Computed values

Task: estimate the r2SCAN result for ScGaO3(0 0 1) in C2/c (outermost layer 3 O, subsurface Ga, from the bulk band edges).
Answer: ionization energy 6.89 eV

Task: estimate the HSE06 result for Al on Zr's site next to Y on Hf's site in HfZrO4 in Pc (an ordered alloy) (remark: shallow levels aren't counted).
Answer: lowest stable charge -2 e